Simulation summary

PBEsol predicts that Co3Mn2Pd [#156] (shear strain of +4.5% between the [0001] and [11-20] directions) has a calculated Eg of 0.0 eV.

r2SCAN predicts that AuInLiSn [#216] has a N(E) within ~0.2 eV of EF of 0.426 states/eV per atom.

PBEsol gives ordered CdSe0.5Te0.5 [#166] a theoretical density of 7.321 g cm⁻³, an avg. NN distance rNN of 2.870 Å, a lattice parameter a of 4.079 Å, a lattice constant c of 20.38 Å and a mean distance between the cadmium site and the 6 closest atoms of 2.905 Å.

PBE predicts that MgCd2ZnTe4 [Cm] has a calculated Eg of 1.0 eV.